an O vacancy near the interface of amorphous Al2O3 on bixbyite In2O3(001), 1.9 Å into the amorphous Al2O3 from interface 1, at a site bonded to 3 Al by HSE (remark: one site in one model; one charge is only metastable; includes a wider rearrangement of the stack; not converged with the cell's size; a lower structure may be missing; this method missed its lab check; includes rebonding) -> mass-weighted displacement ΔQ between the charge states (+2/0) 17.5 amu^½ Å
atomic F on Si-precovered Ir(111) (16.5 Si/nm²), surface cell area 1.03 nm² by rev-vdW-DF2 (remark: this method missed its lab check on clean surfaces; the layer has a lower arrangement that the search missed; the layer is metastable) -> adsorption energy (negative if bound) -5.59 eV, change in adsorption energy from the clean surface (positive if weaker) -1.95 eV
borophosphosilicate glass with a 3:2:14 molar ratio of boron to phosphorus to silicon (model composition Si28B6P4O75), reaction Si-O + HF → Si-F + H-O of one molecule with one Si-O bond, in the transition-state structure for one 1.63 Å bond of the attacked SiO4 unit, selected for a low-energy TS, the leaving O bridging 2 Si at an angle of 126° by r2SCAN+rVV10 (remark: the glass is a bond-switching model; the highest of 2 saddles) -> imaginary wavenumber with the rest of the glass held still 511 cm-1, distance from the attacked Si to the leaving O 1.77 Å, distance from the attacked Si to the molecule's F 2.01 Å, distance from the molecule's F to the transferred H 1.23 Å, distance from the leaving O to the transferred H 1.14 Å
the reaction NbBr3* → NbBr2* + Br* on Si-terminated NbSi2(10-12) by RPBE//rev-vdW-DF2 (remark: this method puts whole depositions too far uphill; the surface itself rearranges) -> reaction energy (each species adsorbed separately) 0.16 eV